compound  space group  functional  result
DyRu3B2  P6/mmm  r2SCAN meta-GGA  formation enthalpy -0.52 eV/atom
Mg4In3Sn  #51  r2SCAN meta-GGA  V_zz(Sn) -7.33 ×10²¹ V/m²; tin electric field gradient (EFG) asymmetry parameter 0.79
Cs2KAmCl6  #225  r2SCAN+rVV10  average atomic basin volume of cesium from Bader analysis 43.5 Å3; average atomic basin volume of potassium from Bader analysis 18.7 Å3; average atomic basin volume of americium from Bader analysis 19.1 Å3; average atomic basin volume of chlorine from Bader analysis 37.2 Å3
ZrTaFe  Imma  r2SCAN meta-GGA  shortest Fe–Fe distance 2.62 Å; distance between the nearest tantalum and iron atoms 2.63 Å; distance between the nearest zirconium and iron atoms 3.01 Å
Cs2Li2TiS4  #132  r2SCAN+rVV10  bulk modulus K 24 GPa
LiMnPO4  #62  r2SCAN+U  energy separation to the next valence band of the same spin 0.01 eV
Ca2TaIr4Si3  #115  r2SCAN meta-GGA  bulk modulus K 161 GPa
BaP2TeO8  C2/m  r2SCAN meta-GGA  stiffness coefficient c46 -14.4 GPa